| Crystal | Space group | System | Method | Remark | Result |
|---|---|---|---|---|---|
| ZrHfO₄ | Pc, monoclinic | yttrium-on-zirconium substitution next to a fluorine-on-oxygen substitution, polar orthorhombic phase, Hf and Zr in alternate (001) planes, charge -1, spin 1/2, on the O site with 1 Hf and 2 Zr at a mean 2.11 Å, about C1 symmetry, nucleus: O with 2 Hf at 2.14 to 2.18 Å and 2 Zr at 2.14 to 2.18 Å, 2.18 Å from the atom with the most spin | HSE06 | this charge is never the stable one | ¹⁷O hyperfine coupling (Axx + Ayy + Azz)/3 -1.96 MHz; ¹⁷O anisotropic HFCC A_aniso (A∥ = A_iso + 2A_aniso) -6.49 MHz; CQ(¹⁷O) -0.81 MHz; EFG asymmetry (Vxx − Vyy)/Vzz 0.72; spin density integrated over the atom's Voronoi cell 0.078 electrons; integrated p spin density inside the atomic PAW sphere 0.019 electrons |
| monoclinic HfO₂ | - | tantalum-on-hafnium substitution next to a nitrogen-on-oxygen substitution, charge +1, spin 1/2, on the O site with 3 Hf at a mean 2.08 Å, about C1 symmetry, nucleus: O with 3 Hf at 2.03 to 2.16 Å, 2.8 Å from the atom with the most spin | PBEsol on HSE06 geometries | this charge is never the stable one | ¹⁷O hyperfine coupling (Axx + Ayy + Azz)/3 -8.07 MHz; ¹⁷O anisotropic HFCC A_aniso (A∥ = A_iso + 2A_aniso) -6.43 MHz; CQ(¹⁷O) 0.78 MHz; spin density integrated over the atom's Voronoi cell 0.040 electrons |
| monoclinic ZrO2 | P21/c | C on O's site next to Ta on Zr's site, charge 0, spin 1/2, on the O site with 4 Zr at a mean 2.21 Å, about C1 symmetry, nucleus: O with 3 Zr at 2.15 to 2.28 Å and 1 Ta at 2.21 Å, 2.54 Å from the atom with the most spin | PBEsol on HSE06 geometries | this charge is never the stable one | ¹⁷O hyperfine coupling (Axx + Ayy + Azz)/3 -17.5 MHz; ¹⁷O anisotropic HFCC A_aniso (A∥ = A_iso + 2A_aniso) -9.85 MHz; CQ(¹⁷O) -1.68 MHz; spin density integrated over the atom's Voronoi cell 0.064 electrons |
| β-Ga₂O₃ | - | indium-on-gallium substitution next to an iron-on-gallium substitution, charge 0, spin 5/2, on the Ga site with 6 O at a mean 2.00 Å and the Ga site with 6 O at a mean 2.00 Å, about C1 symmetry, nucleus: O with 3 Ga at 1.86 to 2.07 Å and 1 Fe at 2.10 Å, 2.1 Å from the atom with the most spin | r2SCAN on HSE06 geometries | in a test radical the isotropic part was over 25% off the all-electron value | ¹⁷O hyperfine coupling (Axx + Ayy + Azz)/3 -10.9 MHz; ¹⁷O anisotropic HFCC A_aniso (A∥ = A_iso + 2A_aniso) -2.70 MHz |
| θ-Al₂O₃ | - | hydrogen interstitial defect next to a magnesium-on-aluminum substitution, charge +1, spin 1/2, on the Al site with 6 O at a mean 1.93 Å, about C1 symmetry, nucleus: O with 3 Al at 1.77 to 1.87 Å, 2.63 Å from the atom with the most spin | PBEsol on HSE06 geometries | HSE06, which gave the structure, may spread the hole too far | ¹⁷O hyperfine coupling (Axx + Ayy + Azz)/3 -6.83 MHz; ¹⁷O anisotropic HFCC A_aniso (A∥ = A_iso + 2A_aniso) -12.1 MHz; CQ(¹⁷O) 2.87 MHz; spin density integrated over the atom's Voronoi cell 0.075 electrons |
| rocksalt MgO | - | missing oxygen atom next to a nitrogen-on-oxygen substitution, charge +2, spin 1/2, about C2 symmetry, nucleus: O with 6 Mg at 2.09 to 2.12 Å, 3.03 Å from the atom with the most spin, mean of 2 alike | r2SCAN on HSE06 geometries | in a test radical the isotropic part was over 25% off the all-electron value | ¹⁷O hyperfine coupling (Axx + Ayy + Azz)/3 -3.26 MHz; ¹⁷O anisotropic HFCC A_aniso (A∥ = A_iso + 2A_aniso) -3.15 MHz |
| α-quartz SiO2 | P3221 | Al on Si's site next to interstitial Na, charge -1, spin 1/2, about C1 symmetry, nucleus: O with 2 Si at 1.60 to 1.61 Å, 3.83 Å from the atom with the most spin | r2SCAN on HSE06 geometries | this charge is never the stable one; in a test radical the isotropic part was over 25% off the all-electron value | ¹⁷O hyperfine coupling (Axx + Ayy + Azz)/3 -15.0 MHz; ¹⁷O anisotropic HFCC A_aniso (A∥ = A_iso + 2A_aniso) -1.02 MHz |
| zircon-type HfSiO₄ | - | copper-on-hafnium substitution, charge 0, spin 3/2, about Cs symmetry, nucleus: O with 1 Si at 1.63 Å, 1 Cu at 1.99 Å and 1 Hf at 2.14 Å, 1.99 Å from the atom with the most spin, mean of 2 alike | HSE06 | a lower, rearranged state exists; the ground state is unsure | ¹⁷O hyperfine coupling (Axx + Ayy + Azz)/3 -19.7 MHz; ¹⁷O anisotropic HFCC A_aniso (A∥ = A_iso + 2A_aniso) -14.2 MHz; CQ(¹⁷O) 5.59 MHz; EFG asymmetry (Vxx − Vyy)/Vzz 0.59; spin density integrated over the atom's Voronoi cell 0.239 electrons; s-projected spin magnetization within the atom's PAW sphere 0.009 electrons |
| tetragonal ZrSiO₄ | I4₁/amd, tetragonal | hydrogen interstitial defect next to a lanthanum-on-zirconium substitution, charge +1, spin 1/2, about C1 symmetry, nucleus: O with 1 Si at 1.60 Å, 1 Zr at 2.19 Å and 1 La at 2.40 Å, 2.6 Å from the atom with the most spin | HSE06 | this charge is never the stable one | ¹⁷O hyperfine coupling (Axx + Ayy + Azz)/3 -1.56 MHz; ¹⁷O anisotropic HFCC A_aniso (A∥ = A_iso + 2A_aniso) -6.44 MHz; CQ(¹⁷O) -3.83 MHz; EFG asymmetry (Vxx − Vyy)/Vzz 0.28; spin density integrated over the atom's Voronoi cell 0.035 electrons; s-projected spin magnetization within the atom's PAW sphere 0.001 electrons |